{"formula": "TaIrCu2Ni2", "sg": "#44", "xc": "WC", "remark": "doubtful: it includes the strain energy of another functional's geometry", "energy of mixing from TaIrCu4 and TaIrNi4 in the F-43m structure [meV/atom]": 17.63}